DFT results

formula, symmetry, theory, modulus of elasticity in shear [GPa], E [GPa], measured
ScMn2B, Cmcm, r²SCAN, 92, 205, -
TlAsO2, Cc, r²SCAN, 7, 17, -
Ruddlesden-Popper Sr3Fe2O6, I4/mmm, r²SCAN+U, 60, 155, -
C15b Laves phase MgCu4Sn, -, r²SCAN, 65, 163, -
Ba2Pd(AsO4)2, C2/m, r²SCAN+rVV10, 21, 57, -
Li6OsN4, P42/nmc, r²SCAN, 66, 159, -
HfV2O6, C2/m, r²SCAN+U, 41, 105, -
Ba3AlF9, Pnma, r²SCAN, 21, 56, -
pyrite-type plumbic oxide, Pa-3, r²SCAN+rVV10, 66, 176, -
Ca2Mn3O8, C2/m, r²SCAN, 64, 167, -
K3Li3P2, R-3m, r²SCAN, 9, 24, -
Ta4NbRe3, Pmmm, r²SCAN, 125, 325, -
RbTlO2, R-3m, r²SCAN, 29, 77, -
TiPt3Cu2, Cmmm, r²SCAN, 88, 234, -
ZrTaN, P4/nmm, r²SCAN, 111, 285, -
Sc4SnS2, Cmcm, r²SCAN, 45, 116, -
Y5GeSe4, I4/m, r²SCAN, 47, 117, -
Ti3GeN2, P6_3/mmc, r²SCAN, 124.6, 312, -
ScTiVO4, P4_122, r²SCAN+U, 50, 138, -
MnP-type molybdenum monoarsenide, -, r²SCAN, 87, 224, -
Ca3Sn, Pm-3m, r²SCAN, 31, 70, -
Ag2CuSbS4, I-4, r²SCAN, 16, 43.6, -
Cu2TiTe3, C2/m, r²SCAN+rVV10, 30, 75, -
AcNiZn2, Cmcm, r²SCAN, 29, 78, -
O3-NaScO2, R-3m, r²SCAN, 80, 194, -
wolframite-type manganese(II) molybdate, P2/c, r²SCAN, 49, 131, -
fcc cobalt metal, -, r²SCAN+rVV10, 111, 284, "Young's modulus = 199.7 GPa (β (fcc), 298 K); Co (hcp (A3), P63/mmc): shear modulus = 79.92 GPa"
CaCu2Se2, P-3m1, r²SCAN, 14, 40, -
MgTaOs2, Fm-3m, r²SCAN, 109, 284, -
Li2HgSnSe4, I-42m, r²SCAN, 14, 37, -
tetragonal thallium indium telluride, -, r²SCAN+rVV10, 16, 40, -
Zr2ZnN, P6_3/mmc, r²SCAN, 80, 201, -